Simulation summary

Crystal & Symmetry & System & Functional & Remark & Result \\
\hline
silicon-doped wurtzite Al$_{0.75}$Sc$_{0.25}$N (6.25% of the cation sites) with 2.08% compensating cation vacancies & - & (0001) film, 0% epitaxial strain, one Al$_{32}$Sc$_{12}$Si$_3$N$_{48}$ SQS supercell & r2SCAN & not checked against measurements & ε$_{11}$^S (static, ⊥ c) 9.29; c-axis static dielectric constant, strain-clamped 12.25 \\
gas-phase reaction PH2(NEt2) → PH + HNEt2 & - & - & ωB97M-V//PBE0-D3(BJ) & not checked against measurements & ΔH_298K for the reaction 211.7 kJ mol⁻¹; ΔG (298 K, 1 bar) 166 kJ mol⁻¹; ΔG (500 K, 1 bar) 135 kJ mol⁻¹; ΔG (700 K, 1 bar) 104 kJ mol⁻¹ \\
H2 adsorbed on TiN(111), with a full layer of NH in the places of the next N & - & coverage 1.08 per nm², intact & r2SCAN+rVV10 & not checked against measurements; an idealized termination & energy of adsorption, negative when adsorption is favorable -0.06 eV \\
GeClI$_2$ + I channel of gas-phase GeClI$_3$ dissociation & - & - & B2GP-PLYP-D3(BJ)//ωB97X-D3(BJ) & not checked against measurements & bond dissociation energy at 0 K 2.40 eV \\
RP-structured Ca$_2$HfO$_4$ & - & film orientation: (001), biaxial strain: +2%, space group: Pbca & LDA & not checked against measurements & deformation energy vs. the unstressed lattice 68.9 meV per formula unit; mean biaxial stress (negative if compressive) 5.0 GPa \\
SiF4 adsorbed on hydroxylated anatase TiO2(001), with 4.7 terminal OH per nm² & - & coverage 0.78 per nm², intact & r2SCAN+rVV10 & distant slab atoms move, so it may depend on the cell's size; the real surface's reconstruction is left out & deformation energy of the surface 1.46 eV; adsorbate strain energy (distortion/interaction analysis) 2.98 eV; interaction energy of the strained adsorbate and surface in the distortion/interaction analysis -5.58 eV; adsorption energy contribution from nonlocal vdW correlation -0.34 eV; change in zero-point vibrational energy on adsorption 0.03 eV; highest harmonic wavenumber of the adsorbate 988 cm^-1 \\
Si(100)-(2×1) surface with every surface dimer terminated by one H per atom & - & etch step (*Ge)2(*GeH)SiH + HCl(g) → (*Ge)2SiHCl + *GeH2 (HCl breaking the Si-Ge dimer bond; Ge in place of three of the site's Si neighbours), 1.18 nm^2 surface supercell & RPBE//r2SCAN+rVV10 & not checked against measurements & E$_{ads}$ before reaction (negative = bound) 0.09 eV; ΔE$_{rxn}$ (separated reactants → product) -0.32 eV \\
unpassivated clean InN(11$\bar{2}$0) surface & - & reaction Sc (adatom) + In (top layer) → Sc (top layer) + In (adatom) (an adatom's exchange into the top layer), periodic surface cell, 1.40 nm² & HSE06-D3(BJ)//r2SCAN+rVV10 & not checked against measurements; its electronic state is in doubt & E$_a$ (relative to an intermediate) 0.08 eV; reverse barrier 3.60 eV; energetic span of the reaction path (largest rise from any state to a later one) 0.08 eV \\
amorphous In-Ga-O with In:Ga = 3:1 & - & O atom (bonded to 3 In and 1 Ga at 1.99 to 2.21 Å), non-defective cell, melt-quench realization 1 & r2SCAN with semicore states & such values missed their lab check; a learned potential made the glass & C_Q (e²qQ/h) of ¹⁷O -2.02 MHz \\
second intermediate in the aqueous cleavage of the Sn-O bond of Sn(CH3)(OH)2-OSn(OH)2CH3 (a cluster model of a tin-oxo resist) by oxalic acid & - & 3 further explicit waters, etchant at 1 mol/L, a path on which the metal first binds the new group; at this point: with the bond whole and a new group other than water on the metal & ωB97M-V/SMD//B3LYP-D4 & - & Wiberg bond order (WBO) of the tin–oxygen bond to the leaving group 0.64; IAO atomic charge at the Sn centre 1.83 e; leaving-oxygen IAO charge -1.05 e \\
vacuum-separated HfO$_2$ (111) slab containing 5 cation planes and constructed from the nonpolar orthorhombic structure (space group Pbcn) & - & H$_2$O adsorbed on both surfaces at 2 per 48 Å² each, indexed to lattice parameters 4.9, 5.7 and 5.2 Å & r2SCAN+rVV10 & this method missed its lab check & surface energy (mean of both faces, relative to the crystal and free H2O at 0 K) 0.4 J/m²; energy of adsorption on the initially bare film, per H$_2$O (negative when energetically favoured) -2.014 eV \\
Ge-H scission by OH⁻ (aq., Ge(SiH$_3$)$_2$(OH)-H cluster for SiGe) & - & associative attack at 1 molar etchant, with 3 more water molecules included explicitly & PBE0-D3(BJ)/SMD//B3LYP-D4 & this method missed its lab check; the change with temperature is unreliable; rough, as its top isn't a saddle; ωB97M-V's barriers for Ge and SiGe are far above those from measured etch rates & per-bond log10 TST rate (rate in s⁻¹) for 1 M etchant at T = 80 °C -3.7 \\
gas-phase reaction GaH2(nPr) → GaH3 + propene & - & - & CCSD(T)//PBE0-D3(BJ) & the same calculation in ωB97M-V missed its lab check & enthalpy of activation at 298 K (one step) 122.7 kJ mol⁻¹ \\
AbA CaC AcA-stacked MoSe$_2$/WSe$_2$/MoSe$_2$ heterotrilayer (bottom layer first) & - & anion positions in capital letters, lowest plane first, strained to remove the lattice mismatch & HSE06 on r2SCAN+rVV10 geometries & not checked against measurements & CBM weight on layer 2 from the bottom 0.00 %; CBM weight on layer 3 from the bottom 100 % \\
gaseous HfF4(NH3) & - & name: amminetetrafluorohafnium & CCSD(T)//ωB97X-D3(BJ) & not checked against measurements; the ion is at best metastable; a dipole-bound anion wouldn't show in this basis & adiabatic electron affinity (AEA) with the anion as a loose complex of fragments -0.37 eV \\
oxidation of the Ge-Si bond in the SiGe cluster model Ge(GeH$_3$)(SiH$_3$)(OH)-SiH$_3$ by aqueous peracetic acid & - & 3 additional explicit water molecules, 1 M etchant, stepwise oxidation & PBE0-D3(BJ)/SMD//B3LYP-D4 & this method missed its lab check; ωB97M-V's barriers for Ge and SiGe are far above those from measured etch rates & Δ‡G at 25 °C (greatest increase from the reactants or any preceding local minimum) 77.7 kJ mol⁻¹; per-bond log10 TST rate (rate in s⁻¹) for 1 M etchant at T = 25 °C -0.8 \\
O adatom on a bare GaAs(110) slab & - & coverage of 0.74 × 10¹⁴ cm⁻² & RPBE-D3//r2SCAN+rVV10 & the same calculation in r2SCAN+rVV10 missed its lab check; a bond of the surface opens & energy of adsorption, negative when adsorption is favorable -4.19 eV; adsorption energy relative to ½ O$_2$ -1.29 eV \\
bare NiSi(010), in the setting Pnma, whose b is the shortest axis & - & C atom (in C8H13Pt; bonded to 3 H and Pt; C-Pt 2.07 Å) of reacted Pt(MeCp)Me3 (split into C8H13Pt (on Si) and CH3 (on Si)), coverage 0.89 per nm² & r2SCAN on r2SCAN+rVV10 geometries & the thin slab distorts; the surface is metastable, as it has a lower form; other products may be lower & Bader charge on C in the ground state -0.15 e; Bader atomic charge q(C) in the core-hole final state, hole charge counted -1.08 e; Bader electron gain ΔN of the adsorbate in response to core ionization (overestimates the transferred charge) 0.52 \\
bare W(110) slab & - & MoCl5 adsorbed on a full inhibitor layer of butyl(dimethylamino)dimethylsilane (bound by SiMe2(nBu)(NMe2) → SiC8H20N* + ½ H2; 2.0 per nm²), simulation cell cross-section 1.48 nm² & rev-vdW-DF2//r2SCAN+rVV10 & not checked against measurements; its electronic state is in doubt; the inhibitors move aside, over an unknown barrier & E$_{ads}$ of the molecule (negative = bound) -5.28 eV \\
H-covered Pd(111) at a coverage of 1.3 H atoms/nm², starting from the clean surface & - & 0.79 nm^2 surface supercell & r2SCAN+rVV10 & its electronic state is in doubt; r2SCAN+rVV10's magnetism here may be an artefact & no. of broken back bonds (whole cell) 0.0 \\
first intermediate in the aqueous oxidation of the Si-Si bond of SiH(OH)-Si on an edge of a ten-atom cage cut from silicon and capped with H, as on a (100) face (a cluster model of silicon) by H2O2 & - & 3 further explicit waters, etchant at 1 mol/L, multistep oxidation; at this point: adduct & ωB97M-V/SMD//B3LYP-D4 & - & WBI of the Si–Si bond to the leaving group 0.91; IAO atomic charge at the Si centre 0.80 e; leaving-silicon IAO charge -0.01 e \\
gaseous ZnMe(NiPr2) & - & name: (diisopropylamido)(methyl)zinc & PBE0-D3(BJ)//ωB97X-D3(BJ) & not checked against measurements; the ion is at best metastable & AEA -0.36 eV; first VDE of the corresponding monoanion 0.59 eV \\
wurtzite GaN & P63mc & As on N's site, charge +1, spin 1/2, about C1 symmetry, nucleus: Ga with 3 N at 1.91 to 1.93 Å and 1 As at 2.31 Å, 2.31 Å from the atom with the most spin & PBEsol on HSE06 geometries & - & e²qQ/h for ⁶⁹Ga 22.4 MHz; N↑ − N↓ in the atom's Voronoi cell 0.024 electrons \\
CH$_2$CHCHCH* + O* -> CH$_2$CHCCH* + OH* on Ru (10$\bar{1}$5) & - & - & optB88-vdW//rev-vdW-DF2 & not checked against measurements & ΔE of reaction with adsorbates at infinite separation -0.11 eV \\
tetragonal (P42/nmc) HfO$_2$ doped with 6.25 at.% Ti (cation basis) & - & -3% biaxial strain relative to the polar phase's (001) plane, lowest-energy orientation for this phase, one Hf$_{30}$Ti$_2$O$_{64}$ SQS cell & r2SCAN+rVV10 & this method missed its lab check; the tetragonal cell is distorted, and is tetragonal only on average & ε$_r$^S (static, mean) 31.8; through-thickness static dielectric constant κ at constant strain, for a film with its fourfold axis along the normal 17.8; lowest eigenvalue of the clamped static dielectric tensor 17.7; ε$_2$^S (static, ε$_1$^S ≤ ε$_2$^S ≤ ε$_3$^S, principal values) 33.0; greatest principal value of the static relative permittivity tensor at zero strain change 44.8 \\
ZrF$_4$($\bar{1}$11) in the β phase & - & reaction Zr(acac)2* + F* + Sn(acac)2(g) → Zr(acac)3* + SnF(acac)(g) at a top Zr atom (originally bonded to 6 F), 1.80 nm^2 surface supercell & HSE06-D3(BJ)//r2SCAN+rVV10 & not checked against measurements & ΔE$_{rxn}$ for the ligand-uptake step -0.17 eV \\
Al(CH3)3 adsorbed on Al-terminated θ-CuAl2(001) precovered with 15.7 Al per nm² & - & cell cross-section 1.46 nm^2 & rev-vdW-DF2 & the surface itself rearranges; an adsorbed state may be short-lived & shortest adsorbate-surface Al-Al bond length 2.67 angstrom; shortest interfacial C–Al bond, adsorbate C to surface Al 2.11 angstrom; maximum Al-C bond length within the adsorbate 2.26 angstrom \\
low-density amorphous InGaZnO$_4$ (5.53 g/cm³) & - & Zn atom (neighbours O at 1.92, 1.96, 1.96 and 2.03 Å; nearest metal In at 2.91 Å), non-defective cell, melt-quench realization 2 & r2SCAN ΔSCF & not checked against measurements; a learned potential made the glass & Zn 2p chemical shift in binding energy, referenced to the average of all Zn sites in the defect-free film -0.01 eV \\
free-standing (011) slab of monoclinic (P21/c) ZrO$_2$ with 8 cation layers & - & bare slab subjected to a biaxial strain of +3% & one-shot HSE06 on r2SCAN+rVV10 orbitals and geometries & not checked against measurements; the k-mesh can miss a band edge & ionisation energy (mean of both faces) 7.02 eV; average electron affinity (EA) of the top and bottom surfaces 1.76 eV; calculated E$_g$ (counting any surface states) 5.3 eV \\
gas-phase reaction ZrF3 → ZrF2 + F & - & - & a collision-limit estimate on ωB97M-V//PBE0-D3(BJ) with Lindemann falloff & not checked against measurements; a ground state's spin is unsure & log10 of the upper limit to the rate constant in s⁻¹ at 300 °C in 100 Pa of N$_2$ -46.7 \\
amorphous In-Ga-Zn oxide (In:Ga:Zn = 1:3:2) & - & Ga atom (with a share of the trapped electrons; neighbours O at 1.85, 2.01 and 2.08 Å; nearest metal Zn at 2.57 Å; 1.59 Å from the defect) at an O vacancy holding one H (charge -1; as H on metal; the missing O was bonded to 1 In, 1 Ga and 1 Zn; nearest metals Zn at 1.5 Å, Ga at 1.6 Å, In at 2.4 Å, Ga at 3.1 Å and Zn at 3.3 Å) & r2SCAN ΔSCF & not checked against measurements; a learned potential made the glass; the structure isn't a minimum in HSE06; metals trap two of the electrons, and in HSE06 such forms are almost never as stable as charge +1; without the cell's charged background, about 0.2 eV higher per unit of positive charge & Ga 2p chemical shift in binding energy, referenced to the average of all Ga sites in the defect-free film -0.49 eV \\
gas-phase reaction BaCp2 → BaCp + Cp & - & - & PBE0-D3(BJ) & - & closest Ba···C distance to the leaving ligand in the undissociated reactant 2.909 angstrom; longest Ba-C bond length to the leaving ligand in the reactant 2.955 angstrom; total WMBO to the leaving ligand 0.38; Bader charge of the leaving ligand in the reactant -0.73 e; electronic dissociation energy to frozen fragments 393 kJ mol⁻¹ \\